DFT results

AlMe3 adsorbed on GaN(0001), with OH on three in four of the top Ga atoms and H2O on the rest, adsorbed as the whole molecule, 0.95 per square nanometre by r2SCAN+rVV10 (remark: not checked against measurements; the slab has an unscreened polarization field; the surface is metastable, as it has a lower form; at best metastable, as a reacted form is lower in r2SCAN+rVV10) → E(adsorbate/surface) − E(surface) − ½E(Al2Me6) -0.79 eV
LN [R3c, No. 161], LiNbO3 structure, under uniaxial tensile stress along [0001] by HSE06 on r2SCAN geometries (remark: past the first instability in r2SCAN; on a coarse k-mesh that may miss the band edges) → band gap at the r2SCAN maximum stress 5.12 eV
gaseous SnMeI3⁺, doublet, cation of: triiodo(methyl)tin by ωB97X-D3(BJ) → Sn–C separation 2.103 Å, shortest centre–ligand Sn–I bond distance 2.570 Å, max. central atom-ligand distance d(Sn-I) 2.693 Å, smallest C–Sn–I bond angle 114 degrees, widest C–Sn–I angle 123 degrees, smallest I–Sn–I bond angle 73 degrees
PtF4(ads) on PtSi(011) (b < a < c setting) with outermost Si layer by r2SCAN+rVV10//rev-vdW-DF2 (remark: the same calculation in rev-vdW-DF2 missed its lab check) → adsorption energy (negative values indicate binding) -6.19 eV, E_f [reference phases: Pt(s), HF(g), H2(g)] -0.27 eV
one extra H2O molecule (intact or dissociated into two OH groups) in amorphous In-Ga-Zn-O (In:Ga:Zn = 1:1:2), at a site beside a void where it rests at charge 0 as two hydroxyls, with O bonded to Ga at 1.88 Å, In at 2.18 Å, and O bonded to Zn at 1.99 Å, Ga at 2.06 Å, Zn at 2.09 Å by r2SCAN (remark: a learned potential made the glass; not checked against measurements, and a related check on crystals missed; one site in one model) → relative energy of the two-OH form (intact molecule taken as zero) -0.49 eV
NH2 adsorbed on α-cristobalite SiO2(101) with 2.4 OSiMe3 and 2.4 OH per nm², coverage 0.61 per nm², intact by rev-vdW-DF2//r2SCAN+rVV10 (remark: not checked against measurements; one of several forms of this termination; at best metastable, as a reacted form is lower in r2SCAN+rVV10) → E_ads (negative for stable adsorption) -0.60 eV
unsupported (0001) nanosheet of 10 cation layers taken from the wurtzite polymorph of AlN (P6_3mc), 3 each of F⁻ and H⁺ adsorbed on the positive and negative surfaces, respectively, per 2×2 cell of 33 Å² by PBEsol on r2SCAN+rVV10 geometries (remark: not checked against measurements) → E_surf (mean of both faces, relative to the crystal and free HF at 0 K) -0.01 J/m^2, E_rel (refs. bulk P63mc WZ and free HF, 0 K) -0.6 meV per cation, HF uptake energy of the bare film, normalised to the number of charge pairs placed on its faces (negative if favourable) -5.197 eV
zinc blende boron nitride, missing N atom next to C on the N site (v_{N}–C_{N}), q = 0 by r2SCAN (remark: such values missed their lab check) → initial-state EB(defective) − EB(pristine) for N 1s, averaged over 2 atoms 2.2 Å from the defect center 0.01 eV, initial-state EB(defective) − EB(pristine) for N 1s, averaged over 2 atoms 2.8 Å from the defect center 0.27 eV, initial-state EB(defective) − EB(pristine) for N 1s, averaged over 2 atoms 3.3 Å from the defect center 0.28 eV, initial-state ΔEB(N 1s), defective minus perfect crystal, for a single atom 3.4 Å from the defect centre (lower signed value of 2 site types there) -0.30 eV, initial-state N 1s core-level binding energy shift relative to the pristine crystal for an atom 3.4 Å from the defect center (higher value of 2 inequivalent site types at that distance) 0.28 eV, defect-induced change in the 1s binding energy of one nitrogen atom 3.8 Å from the center of the defect (initial-state model, relative to the perfect crystal) 0.28 eV
the reaction HCN* → CH* + N* on Ru(0001) by harmonic transition-state theory on optB88-vdW//rev-vdW-DF2 (remark: the same calculation in rev-vdW-DF2 missed its lab check on barriers) → base-10 logarithm of the forward reaction rate constant in s⁻¹ at 200 °C 6.6, base-10 logarithm of the forward reaction rate constant in s⁻¹ at 300 °C 7.7, base-10 logarithm of the forward reaction rate constant in s⁻¹ at 400 °C 8.5, log₁₀(k_−1/s⁻¹), reverse step, per site with θ = 1 for each reacting adsorbate, T = 300 °C -2.1, log10 of the reactive sticking coefficient at 300 °C 0.0
gaseous NbOCl2, name: dichlorooxoniobium by ωB97M-V//ωB97X-D3(BJ) (remark: a ground state's spin is unsure; spin-contaminated) → energy change of the anion on relaxation from the neutral geometry -0.26 eV
cadmium metal [P63/mmc, No. 194], slip by 1/3[-12-10] on the (10-10) plane by PBEsol on r2SCAN geometries (remark: not checked against measurements) → unstable SFE with out-of-plane relaxation only 387 mJ/m²
gas-phase dissociative electron attachment e⁻ + Se(iPr)2 → Se(iPr)⁻ + iPr by CCSD(T)//ωB97X-D3(BJ) (remark: not checked against measurements) → thermochemical threshold Eth(0 K) 0.71 eV
initially bare TiN(100), after adsorbing 22.4 O per nm², 0.71 nm² cell by RPBE//r2SCAN+rVV10 (remark: a rebuilt layer, which a real surface needn't reach; the slab may be too thin) → Φ 4.74 eV, work-function difference, modified minus unmodified surface 2.11 eV
reaction Ni(CH2CHCH2)Cp(g) + 2/3 Si3H8(g) → NiSi2(s) + CpH(g) + CH3CHCH2(g) + 5/3 H2(g) by RPBE//rev-vdW-DF2 (remark: this method missed its lab check, putting depositions too far uphill) → electronic energy of reaction -2.18 eV, reaction Gibbs energy at 200 °C with all gaseous species at partial pressures of 1 bar -3.19 eV, reaction Gibbs energy at 300 °C with all gaseous species at partial pressures of 1 bar -3.41 eV, reaction Gibbs energy at 400 °C with all gaseous species at partial pressures of 1 bar -3.63 eV
gas-phase EI fragmentation pathway SF4Br + e⁻ → SF4 + Br⁺ + 2e⁻ by r2SCAN-D4//ωB97X-D3(BJ) (remark: not checked against measurements; a species has a lower, rearranged form; the neutral has a lower form) → thermochemical threshold Eth(0 K) 11.50 eV
gallium antimonide [F-43m, No. 216], cleavage along the (110) plane, separated between two adjacent mixed Ga–Sb layers, originally 2.17 Å apart by r2SCAN → unrelaxed E_sep (opening δ = 1.05 Å) 1.049 J/m^2, unrelaxed E_sep (opening δ = 1.4 Å) 1.381 J/m^2, unrelaxed E_sep (opening δ = 1.9 Å) 1.686 J/m^2, unrelaxed E_sep (opening δ = 2.6 Å) 1.879 J/m^2, unrelaxed E_sep (opening δ = 3.6 Å) 1.951 J/m^2, ideal work of separation (rigid, fully separated) 1.974 J/m^2
BuSH adsorbed on bare Co(0001), adsorbed as the whole molecule, 1.19 per square nanometre by vdW-DF2 (remark: at best metastable, as a reacted form is lower in r2SCAN+rVV10) → minimum S-Co distance between adsorbate S and surface Co 2.40 Å
amorphous In-Ga-Zn-O (In:Ga:Zn = 5:1:3), H atom (neighbours Ga at 1.65 Å (which has 3 O), In at 1.98 Å (5 O); nearest O at 2.62 and 2.73 Å) at an O vacancy holding one H (charge -1; as H on metal; the missing O was bonded to 2 In, 1 Ga and 1 Zn; nearest metals Ga at 2.0 Å, In at 2.2 Å, In at 2.2 Å, Zn at 2.3 Å and In at 3.4 Å) by LAK on r2SCAN geometries (remark: such values missed their lab check, which had only other elements; a learned potential made the glass; it may ionize in a larger cell; metals trap two of the electrons, and in HSE06 such forms are almost never as stable as charge +1) → ²H C_Q 0.073 MHz, asymmetry parameter of the nuclear quadrupole interaction 0.18
NaCl-type AlN with 12.5% Zn and 12.5% Ti substitution on the cation sublattice, relaxed lattice parameters and positions (zero stress), one Al36Zn6Ti6N48 SQS, no configurational averaging by r2SCAN+rVV10 (remark: this method missed its lab check) → ΔE relative to wurtzite 245.4 meV per formula unit
clean W(110) surface, bis(tert-butylimido)bis(dimethylamido)molybdenum adsorbed on a full inhibitor layer of bis(dimethylamino)dimethylsilane (bound by SiMe2(NMe2)2 → SiC4H12N* + C2H6N*; 1.3 per nm²), less one molecule per cell,, 1.48 nm² slab cell, gas phase at 10 Pa by transition-state theory on r2SCAN+rVV10 (remark: not checked against measurements; with estimated vibrations) → log10(θ) at adsorption-desorption equilibrium for the intact molecule, 250 °C, reactions ignored -5.9
gaseous TeBr(NH2), name: amidobromotellurium by ωB97X-D3(BJ) → Hirshfeld charge on Te 0.22 e, Hirshfeld charge on Br -0.17 e, Hirshfeld charge on the NH2 ligand -0.04 e
otherwise H-terminated GaN(0001) with one Al atom substituted at the nearest equivalent top-layer site not bonded to the reaction site, reaction NH3(g) + CH3* → NH2* + CH4(g) (exchange with a surface group; the molecule's H atom bonds to the surface group's C atom, and the rest of the molecule stays on the surface) at a surface Ga atom, 75% H coverage of the top-layer atoms, H bonded to a neighbouring Ga, lateral cell area 1.05 nm² by HSE06-D3(BJ)//r2SCAN+rVV10 (remark: not checked against measurements) → barrier height referenced to the adsorbed state 1.60 eV, apparent activation energy (TS relative to the separated reactants) -0.41 eV, activation energy of the reverse reaction starting from the adsorbed products 0.22 eV
a-Ga-Zn-O (cation ratio Ga:Zn = 1:5), O atom (bonded to 1 Ga and 3 Zn; 3.86 Å from the defect) at an O vacancy (charge +2; the missing O was bonded to 1 Ga and 2 Zn; nearest metals Zn at 2.3 Å, Zn at 2.6 Å, Zn at 2.7 Å, Zn at 2.7 Å and Ga at 3.1 Å) by HSE06 on r2SCAN geometries (remark: such values missed their lab check; a learned potential made the glass; includes a lasting rearrangement of the glass) → ¹⁷O QCC (C_Q) -2.83 MHz
(In, Nb) co-doped SrTiO3 perovskite (1 In and 1 Nb on Ti sites per 4 f.u.), most favorable arrangement found, cell and ions relaxed, space group P1, referred to pseudo-cubic axes a ≤ b ≤ c by LDA (remark: not checked against measurements) → a-axis lattice constant 3.914 Å, lattice constant b 3.927 Å, unit-cell dimension c 3.960 Å, unit-cell volume per formula unit (V/Z) 60.87 Å3, ⟨B–X–B⟩ angle (B = octahedral cation, X = bridging anion) 163.8 degrees, maximum lattice angle deviation from 90° 0.3 degrees